r2SCAN predicts that the Y-Y pair (YHf–YZr) in ordered Hf0.5Zr0.5O2 (space group Pc, monoclinic) (ordered alloy, ground-state structure in each charge state) (remark: the pair may not be bound; not checked against measurements) has a relaxation volume (charge -2, Fermi level at the valence band top) of 14.7 Å³, a relaxation volume (charge -2, Fermi level at the conduction band bottom) of 10.6 Å³, a slope of the formation energy with tensile biaxial strain in the (001) plane (charge -2, Fermi level at the valence band top) of -243 meV/% and a slope of the formation energy with tensile strain under uniaxial stress along [100] (charge -2, Fermi level at the valence band top) of -22 meV/%.

HSE06 on r²SCAN geometries gives an O atom (bonded to 3 In; 3.99 Å from the defect) at interstitial H (charge +1; as a hydroxyl; nearest metals Ga at 2.4 Å, In at 2.8 Å, Ga at 2.8 Å, In at 3.0 Å and Ga at 3.1 Å) in amorphous ternary oxide containing indium and gallium in a mole ratio of 1 to 2 (remark: such values missed their lab check; a learned potential made the glass) a quadrupole coupling C_Q of ¹⁷O of 5.79 MHz.